Computed values

compound	space group	system	experiment	theory	remark	result
Zr₃HfO	Pm-3m, No. 221	-	-	MACE-MPA-0 (machine-learned potential)	-	bulk modulus 125 GPa
CuTi₁₀Sb₅	C2, No. 5	neutral Sb vacancy defect (next to 10 Ti), supercell of 32 atoms	-	HSE	-	density of states within about 0.4 eV of the Fermi level 0.578 states/eV per atom
Bi₃Ba₅	P6₃/mcm, No. 193	K replacing Ba (14-fold site), site fraction 1/20	-	HSE	doubtful: it includes the strain energy of another functional's geometry	substitution energy 0.54 eV
ordered InP₀.₄Sb₀.₆	-	film, in (010) orientation,, thickness ≈ 9 Å, indices referred to the ordered cell	-	HSE	-	computed band gap 0.00 eV
Ti₂NbTe₂Se₄	C2/m, No. 12	-	-	r²SCAN+SOC	doubtful: it includes the strain energy of another functional's geometry	formation energy -1.01 eV/atom
Cr2Co3Ir3	Fmmm	-	-	r²SCAN	doubtful	volume 12.8 Å³/atom
IrPt2	-	(10-10) film, about 12 Å thick ({211} on the underlying cubic axes), with Ag for the outermost Pt	-	GGA-PBEsol	-	mean distance to the nearest neighbour 2.672 Å; height between the outermost atoms 11.35 Å; distance from a replaced site to the nearest atom of the rest of the film 2.805 Å
(110) MoSrF₆ surface	I4/m, No. 87	8.7 Å slab	-	GGA-PBEsol	-	magnetic moment 0.25 μB/atom
Ba₉Ge₄O	C2/m, No. 12	neutral Ba vacancy defect (14-fold site), supercell of 28 atoms	-	r²SCAN	-	computed widest gap near the Fermi level 0.499 eV; computed gap between filled and empty levels 0.000 eV
(10-10) Al₅Co surface	P-3m1, No. 164	4.9 Å slab	-	EAM (force field)	-	surface energy 1.13 J/m2
α-tungsten trioxide	P4/nmm, No. 129	-	WO3 (phase not stated): band gap 2.8 eV (orthorhombic)	DFT-LDA	-	computed widest gap near the Fermi level 0.482 eV; computed gap between filled and empty levels 0.482 eV
Al₄Au₈Ca	C2/m, No. 12	In replacing Al, site fraction 1/8	-	HSE	-	substitution energy 0.84 eV
(11-20) Ga₂In₂N₃As surface	R3m, No. 160	8.9 Å slab	-	r²SCAN	-	computed band gap 0.20 eV
scandium(III) telluride (Sc₂Te₃)	Fddd, No. 70	(001) surface plane, 12.2 Å slab	-	DFT-LDA	-	electron affinity 4.60 eV
(100) IrAsTe surface	Pmn2₁, No. 31	17.7 Å slab	-	TM	doubtful: it includes the strain energy of another functional's geometry	surface energy 1.55 J/m2
Ni₂Pt	-	film, in (001) orientation,, ≈11-Å-thick layer	-	r²SCAN	-	magnetic moment 0.70 μB/atom
(100) CuNb₂Si₂ surface	Immm, No. 71	3.7 Å slab	-	WC	-	computed band gap 0.00 eV
WTa₂Se₂Te₄	P3m1, No. 156	As replacing Se (site 1 of 2), site fraction 1/8	-	rVV10	doubtful: the cells may differ in a second way, such as a distortion that only some of them made, so their differences needn't come from the stated change	substitution energy 0.96 eV
PdRh₂	I4/mmm, No. 139	Ru replacing Rh, site fraction 1/18	-	AM05	doubtful: it includes the strain energy of another functional's geometry	substitution energy 0.00 eV
Zn₅CdMg₂O₈	P3m1, No. 156	neutral Zn interstitial, 48 atoms per supercell, pure elements as reference	-	MACE-MPA-0 (machine-learned potential)	-	formation energy 1.54 eV
ordered GaAs₀.₈Sb₀.₂	I-4, No. 82	neutral As interstitial, supercell of 40 atoms	-	evGW0@r²SCAN	-	computed widest gap near the Fermi level 0.521 eV; computed gap between filled and empty levels 0.521 eV
(11-20) NiPt₃ surface	R-3m, No. 166	6.8 Å slab	-	GGA-PBEsol	-	work function 5.05 eV
TaTi₅Sb₂	P-4m2, No. 115	-	-	r²SCAN	-	lattice constant a 5.197 Å; lattice constant c 5.242 Å
(010) PbK₂SeTe surface	P2₁/m, No. 11	11.3 Å slab	-	HSE	-	mean distance to the nearest neighbour 2.961 Å; distance between the film's outermost nuclei 10.61 Å; shortest distance between two atoms 2.628 Å
ordered TiIn₀.₈Ga₀.₂	P4/mmm, No. 123	-	-	r²SCAN	-	density of states within about 0.2 eV of the Fermi level 0.697 states/eV per atom
Au₄Rh	-	film, in (101) orientation,, ~10 Å thick ({531} of the parent cubic lattice), outermost Au replaced by Ag	-	GGA-PBEsol	-	work function 4.85 eV
Sc4CSn2	I4/mmm	N substituting for C, 1 in 5	-	HSE	doubtful: it includes the strain energy of another functional's geometry	substitution energy -1.89 eV
TiWO₄	Pmc2₁, No. 26	N replacing O (next to 2 W), site fraction 1/16	-	MS-PBEl	doubtful: it includes the strain energy of another functional's geometry	substitution energy 1.48 eV
(001) Co₈Ir surface	I4/mmm, No. 139	5.3 Å slab	-	HSEsol	doubtful: the cells may be in different spin or electronic states, so their differences needn't come from the stated change	density of states within about 0.2 eV of the Fermi level 0.242 states/eV per atom; spin polarisation near the Fermi level -24.89 %; largest spin moment on one atom 2.222 μB
Li2CaAg2As2	R-3m	(10-11) surface, 3.7 Å film	-	r²SCAN	-	surface energy 0.97 J/m2
HfSbSe₄	C2/m, No. 12	isolated sheet, layer count 1	-	r²SCAN-L	-	density of states within about 0.2 eV of the Fermi level 0.359 states/eV per atom
Ti₂PbBaO₆	Amm2, No. 38	Sn replacing Pb, site fraction 1/4	-	HSE	-	computed widest gap near the Fermi level 2.973 eV; computed gap between filled and empty levels 2.973 eV